Computed values

HSE06 on r2SCAN geometries run on low-density a-InGaZnO₄ model with ρ = 4.75 g·cm⁻³, Ga atom (bonded to 5 O; 3.14 Å from the defect) at an O vacancy holding one H (charge -1; as H on metal; the missing O was bonded to 1 In, 1 Ga and 2 Zn; nearest metals Zn at 1.7 Å, Ga at 2.0 Å, Zn at 2.3 Å, In at 2.5 Å and Zn at 3.2 Å) (remark: such values missed their lab check; a learned potential made the glass; it may ionize in a larger cell; metals trap two of the electrons, and in HSE06 such forms are almost never as stable as charge +1; the sign means little, as η is near 1) finished: C_Q (e²qQ/h) of ⁷¹Ga = -13.2 MHz